{"compound": "TaTi3N", "space_group": "#12", "method": "r2SCAN meta-GGA", "C46 [GPa]": 11.2}
{"compound": "Ag3SbBr2F6", "space_group": "#12", "method": "r2SCAN meta-GGA", "VB1–VB2 splitting [eV]": 0.15}
{"compound": "Na6Zn(SO4)4·2H2O", "space_group": "P-1", "method": "r2SCAN meta-GGA", "Zn-site Vzz [×10²¹ V/m²]": -4.71, "asymmetry parameter of the electric field gradient at Zn": 0.15, "absolute value of eQV_zz/h at the zinc nucleus [MHz]": 13.9, "highest nuclear quadrupole resonance frequency of zinc [MHz]": 4.15}
{"compound": "MnW4Ta5", "space_group": "#123", "method": "r2SCAN meta-GGA", "real part of the dielectric constant at a wavelength of 633 nm": -1.3, "imaginary relative permittivity (2nk) at 633 nm": 18}
{"compound": "Eu2KCsSb2", "space_group": "#99", "method": "r2SCAN+rVV10", "net magnetic moment μ [μB per atom]": 2.33}
{"compound": "YbGeF7", "space_group": "P21", "method": "r2SCAN meta-GGA", "formation energy from the elements [eV atom⁻¹]": -3.31}
{"compound": "YCa3", "space_group": "#129", "method": "r2SCAN meta-GGA", "cell volume per atom [Å³ per atom]": 40.4}
{"compound": "WBa5N5", "space_group": "#12", "method": "HSE06 hybrid DFT", "theoretical lowest direct bandgap [eV]": 0.64, "theoretical Eg (with SOC) [eV]": 0.53, "theoretical minimum direct band gap with spin-orbit coupling [eV]": 0.63}
{"compound": "In3ScY2Te6", "space_group": "#12", "method": "r2SCAN+rVV10", "Te 5s orbital occupancy per atom": 1.7, "band center ε_5s − EF of occupied Te states [eV]": -12.03, "Te 5p orbital occupancy per atom": 4.6, "band center ε_5p − EF of occupied Te states [eV]": -3.58}
{"compound": "AcSbS3", "space_group": "#11", "method": "r2SCAN+rVV10", "E_hull [meV atom⁻¹]": 0.0, "cohesive energy (E_coh) [eV atom⁻¹]": 4.63, "density [g/cc]": 5.72, "ΔHf (incl. SOC) [eV atom⁻¹]": -1.452}
{"compound": "Bi5SrO9", "space_group": "#1", "method": "HSE06 hybrid DFT", "magnitude of the largest O magnetic moment within atomic spheres [μB]": 0.37}
{"compound": "SnFe4Sc", "space_group": "#216", "method": "r2SCAN + spin-orbit coupling", "total spin magnetisation (μ₀M_spin) [T]": 1.29}
{"compound": "HgAl2S4", "space_group": "I-4", "method": "r2SCAN meta-GGA", "electron effective mass [m_0]": 0.29}
{"compound": "AuAgZrMg", "space_group": "#216", "method": "r2SCAN meta-GGA", "N(EF) with SOC [per eV per atom]": 0.43}
{"compound": "NbMnBa2S6", "space_group": "#225", "method": "r2SCAN + spin-orbit coupling", "magnetic anisotropy constant K [MJ/m³]": 0.041, "magnetocrystalline anisotropy (MCA) [meV per magnetic atom]": 0.059}
{"compound": "AcTl2NaBr6", "space_group": "#14", "method": "r2SCAN+rVV10", "cell volume per atom [Å³ per atom]": 34.5}
{"compound": "Am3UO7", "space_group": "#63", "method": "r2SCAN+U", "average QTAIM atomic volume of U [Å^3]": 15.9, "average QTAIM atomic volume of Am [Å^3]": 17.9, "average QTAIM atomic volume of O [Å^3]": 13.8}
{"compound": "CuNi4Fe5", "space_group": "#2", "method": "r2SCAN meta-GGA", "avg. Bader charge (Fe) [e]": 0.28, "avg. Bader charge (Ni) [e]": -0.32, "avg. Bader charge (Cu) [e]": -0.16}
{"compound": "Fe2OF3", "space_group": "Cm", "method": "r2SCAN+U", "formation energy from the elements [eV atom⁻¹]": -2.28}
{"compound": "Sr2CuH2Se4O12", "space_group": "#2", "method": "r2SCAN+U", "average spin moment per Cu atom including induced moments [μB]": 1}
{"compound": "SnBi2Ag3Te6", "space_group": "#12", "method": "r2SCAN+rVV10", "band center ε_5s − EF of occupied Sn states [eV]": -6.53, "Sn 5p orbital occupancy per atom": 2.1, "Te 5s orbital occupancy per atom": 1.8, "band center ε_5s − EF of occupied Te states [eV]": -11.27, "Te 5p orbital occupancy per atom": 4.5, "band center ε_5p − EF of occupied Te states [eV]": -2.85}
{"compound": "C15H13BrO4", "space_group": "P-1", "method": "r2SCAN+rVV10", "C 2p orbital occupancy per atom": 2.7, "centroid of the occupied C 2p PDOS (E_VBM = 0) [eV]": -4.88, "H 1s orbital occupancy per atom": 0.7, "centroid of the occupied H 1s PDOS (E_VBM = 0) [eV]": -5.28, "O 2p orbital occupancy per atom": 4.4, "centroid of the occupied O 2p PDOS (E_VBM = 0) [eV]": -4.04}
{"compound": "InAg2F6", "space_group": "#136", "method": "r2SCAN meta-GGA", "avg. Bader charge (Ag) [e]": 1.09, "avg. Bader charge (In) [e]": 2.19, "avg. Bader charge (F) [e]": -0.73}
{"compound": "SmAuSb2", "space_group": "P4/nmm", "method": "r2SCAN+rVV10", "resistivity × MFP, worst axis [×10⁻¹⁶ Ω m²]": 45.0}